Simulation summary

| compound | symmetry | case | functional | result |
|---|---|---|---|---|
| L12 TiPd3 | Pm-3m | +1.6% uniaxial strain along [001], other dimensions held | DFT-PBEsol | ρ0 × λ (∥ c) 31.74 10⁻¹⁶ Ω m²; ΔE vs. the undeformed cell 3.369 meV atom⁻¹; uniaxial stress (tension positive) 4.624 GPa |
| MoN2Ti | P-6m2 | - | DFT-r2SCAN | ρ0 × λ (∥ c) 63.11 10⁻¹⁶ Ω m² |
| cubic antiperovskite CMgNi3 | - | -3% biaxial strain parallel to (001), zero out-of-plane strain | DFT-PBEsol | ρ0 × λ (∥ c) 10.24 10⁻¹⁶ Ω m²; ΔE vs. the undeformed cell 30.65 meV atom⁻¹; average in-plane normal stress (+ tensile, − compressive) -16.63 GPa |
| NTa | P-62m | - | DFT-PBEsol | ρ0 × λ (∥ c) 36.63 10⁻¹⁶ Ω m² |
| Cu3Au-type Cu3Pd | - | +1.6% biaxial strain parallel to (001), zero out-of-plane strain | DFT-r2SCAN | ρ0 × λ (∥ c) 8.256 10⁻¹⁶ Ω m²; ΔE vs. the undeformed cell 6.676 meV atom⁻¹; average in-plane normal stress (+ tensile, − compressive) 5.182 GPa |
| NaCl-type LaSb | - | -2% (001) biaxial strain | DFT-PBEsol | ρ0 × λ (∥ c) 87.71 10⁻¹⁶ Ω m²; ΔE vs. the undeformed cell 13.90 meV atom⁻¹; average in-plane normal stress (+ tensile, − compressive) -3.508 GPa |
| N2TiZr | P4/mmm | superlattice with 1/1 periodicity | DFT-PBE | ρ0 × λ (∥ c) 6.403 10⁻¹⁶ Ω m² |
| LiMg | P4/mmm | 1 + 1 superlattice | DFT-r2SCAN | ρ0 × λ (∥ c) 9.624 10⁻¹⁶ Ω m² |